Calculated properties

[r2SCAN+rVV10] KTlPbSe2 [C2/m]: m*h,b = 0.47 m_e, m* of holes at 18° from the normal to (001) = 1.4 m_e, hole band mass in a direction inclined at 18° to [100] = 2.4 m_e
[r²SCAN] Y6Mg23S [Fm-3m]: electronic density of states at the Fermi level N(EF) = 0.59 per eV per atom
[r2SCAN+rVV10] C28H40N4O4 [P-1]: mean atoms-in-molecules (AIM) charge on C = 0.18 e, mean atoms-in-molecules (AIM) charge on H = 0.08 e, mean atoms-in-molecules (AIM) charge on O = -1.28 e, mean atoms-in-molecules (AIM) charge on N = -0.83 e
[r²SCAN] AgRhMg2 [Fm-3m]: Rh-4d N(EF) per eV per Rh atom = 0.50, Ag-4d N(EF) per eV per Ag atom = 0.058
[r²SCAN] GaAu2Cu4 [Cmmm]: 3d-projected electron count per Cu site in the occupied bands = 9.8, DOS-weighted average of E − EF over occupied Cu 3d states = -2.98 eV, 5d-projected electron count per Au site in the occupied bands = 9.7, DOS-weighted average of E − EF over occupied Au 5d states = -4.92 eV, 4s-projected electron count per Ga site in the occupied bands = 1.4, DOS-weighted average of E − EF over occupied Ga 4s states = -7.17 eV
[r²SCAN] Lu2CTe [P6_3/mmc]: ε2 at 0.5 eV excluding the intraband (Drude) term = 4.2, ε2 at 0.75 eV excluding the intraband (Drude) term = 0.71, ε2 at 1 eV excluding the intraband (Drude) term = 4.2, ε2 at 1.25 eV excluding the intraband (Drude) term = 6.9, ε2 at 1.5 eV excluding the intraband (Drude) term = 7.2, ε2 at 2 eV excluding the intraband (Drude) term = 8.0
[r2SCAN+rVV10] AuCs3Te2 [R-3c]: valence-band separation Ev1 − Ev2 = 0.00 eV
[r²SCAN] PrB2O4Cl [P-1]: electron effective mass for density of states calculations = 4.4 m_e, 300 K effective density of conduction-band states NC = 2.3e+20 cm^-3, E_CB2 − E_CB1 = 0.11 eV, hole mass = 2.5 m_e, effective hole mass for density of states calculations = 6.1 m_e, valence band effective density of states Nv at 300 K = 3.8e+20 cm^-3
[r2SCAN+rVV10] Ni2BiTe2 [P6_3/mmc]: resistivity × MFP, worst axis = 29.5 ×10⁻¹⁶ Ω m²
[r2SCAN shifted to the HSE06 gap] PbCdRbCs [P2_1/m]: 589 nm refractive index along an indicatrix axis inclined at 40° to a = 4.09, refractive index at 589 nm at 23° to the c axis = 2.68, refractive index at 589 nm for light polarized along b = 4.00
[r²SCAN] PtCuSbS2 [Cmc2_1]: ratio of absorption cross-section to particle volume for a small sphere suspended in water at wavelengths of 400 to 700 nm = 13 μm²/μm³, ratio of absorption cross-section to particle volume for a small sphere suspended in water at wavelengths of 700 to 1350 nm = 4.0 μm²/μm³
[r2SCAN+rVV10] La5Sb4Te [Immm]: mean atoms-in-molecules (AIM) charge on La = 1.58 e, mean atoms-in-molecules (AIM) charge on Sb = -1.64 e, mean atoms-in-molecules (AIM) charge on Te = -1.35 e